DFT results

[r2SCAN+D3(BJ)-ATM] InAg2Ca (Fm-3m), (110) surface plane, 9.8 Å thick film (remark: doubtful): electron work function = 3.21 eV
[GAM] In2TeMoO8 (Cmmm), (010) surface plane, 10.4 Å thick film (remark: doubtful): electron work function = 5.37 eV
[PBEsol] MnB4 (Pnnm), (010) surface, 16.0 Å film: electron work function = 5.90 eV
[HSE03] ZnAuPd2, (110)-oriented slab, ~9 Å thick, outermost Au replaced by Cu: electron work function = 4.54 eV
[HSE06] SnNb (Cmcm), (001) surface plane, 11.1 Å thick film: electron work function = 3.66 eV
[r²SCAN] RhBa3 (Cmcm), (100) surface plane, 10.6 Å thick film: electron work function = 2.32 eV
[PBEsol] MnMgGe, (100)-oriented slab, ~8 Å thick, outermost Mg replaced by In: electron work function = 4.53 eV
[HSE06] Al3CuNi2 (P4/mmm), (110) surface plane, 4.1 Å thick film: electron work function = 4.76 eV